With optPBE-vdW, we obtain for Mn substituting for Ti (Mn_Ti) in B11 TiCu (1 out of 16) a density of states within about 0.4 eV of the Fermi energy of 0.669 states/eV per atom, a near-EF spin polarization of 6.49 %, a total spin moment ms of the cell of 2.284 μ_B and a maximum site-projected spin moment of 2.935 μ_B.